4H-carborundum, carbon vacancy (V_C), 4H polytype, charge +1, spin 1/2, on the quasi-cubic site of C, about Cs symmetry, nucleus: C with 4 Si at 1.86 to 1.89 Å, 3.74 Å from the atom with the most spin, mean of 2 alike
functional: HSE06 hybrid DFT
principal ¹³C hyperfine value (smallest in size): 11.0 MHz
principal ¹³C hyperfine value (middle in size): 11.0 MHz
principal ¹³C hyperfine value (largest in size): 18.4 MHz
core-polarization part of the isotropic ¹³C hyperfine coupling: -2.05 MHz